DFT results

Calculations on O (interstitial) at a grain boundary in NiAl (CsCl prototype, asymmetric Σ75, (3 -4 0)/(2 -11 10), 52.2°) (site ranked 45 of 141 from the most stable by a learned potential, 0.81 solute atoms per nm²) with GGA-PBEsol (remark: not checked against measurements; counted from an added atom in the bulk, though it's lower there on a host's site) yield a segregation energy from an interstitial site in bulk NiAl (negative if bound) of -0.86 eV.